Simulation summary

amorphous SiO2 with 4.1 OH per nm², reaction O-H* + Hf(NMe2)4 → O-Hf(NMe2)3* + HNMe2 (Hf(NMe2)4 = tetrakis(dimethylamido)hafnium) at a full inhibitor layer of dichlorodimethylsilane (bound by SiMe2Cl2 + H* → SiC2H6Cl* + HCl; 2.8 per nm²), less one molecule per cell,, 1.45 nm² cell by HSE06-D3(BJ)//r²SCAN+rVV10 (remark: not checked against measurements; from a constrained structure, not a true saddle; one patch of a glass that a learned potential made; the slab has a lower form) => transition-state energy (relative to the separated reactants) -0.67 eV, activation barrier (from the adsorbed state) 0.24 eV
β-Si3N4(0001) with 6.0 OH and 6.0 NH per nm², reaction O-H* + HfCl4 → O-HfCl3* + HCl at a full inhibitor layer of (dimethylamino)trimethylsilane (bound by SiMe3(NMe2) + H* → SiC3H9* + C2H7N; 2.0 per nm²), 1.50 nm² cell by ωB97M-V//r²SCAN+rVV10 (remark: not checked against measurements; from a constrained structure, not a true saddle; the slab has a lower form) => transition-state energy (relative to the separated reactants) 0.73 eV, activation barrier (from the adsorbed state) 1.13 eV, shift of the transition-state energy by the inhibitor (inhibited less uninhibited surface, each at its best site) 0.74 eV
clean Ru(0001), reaction [C2H5S]* + HfCp(NMe2)3 → NMe2* + [C2H5S]Hf(C5H5)(NMe2)2 (HfCp(NMe2)3 = (cyclopentadienyl)tris(dimethylamido)hafnium) at a full inhibitor layer of ethanethiol (bound by EtSH → C2H5S* + ½ H2; 6.3 per nm²), 1.57 nm² surface unit cell by optB88-vdW//r²SCAN+rVV10 (remark: not checked against measurements; a structure isn't fully relaxed; an inhibitor lifts off the surface, over an unknown barrier; from a constrained structure, not a true saddle) => transition-state energy (relative to the separated reactants) 4.43 eV, activation barrier (from the adsorbed state) 5.24 eV
clean W(110), reaction [C3H8N]* + HfCp(NMe2)3 → NMe2* + [C3H8N]Hf(C5H5)(NMe2)2* (HfCp(NMe2)3 = (cyclopentadienyl)tris(dimethylamido)hafnium) at a full inhibitor layer of trimethylamine (bound by NMe3 → C3H8N* + ½ H2; 3.4 per nm²), 1.48 nm² surface unit cell by rev-vdW-DF2//r²SCAN+rVV10 (remark: not checked against measurements; from a constrained structure, not a true saddle) => transition-state energy (relative to the separated reactants) 2.77 eV, activation barrier (from the adsorbed state) 3.40 eV